First-principles data

[GGA-PBEsol] HgTe [F-43m], (110) surface, 13.8 Å film: electron affinity χ = 4.56 eV; vs measured: HgTe (F-43m): electron affinity = 5.5 eV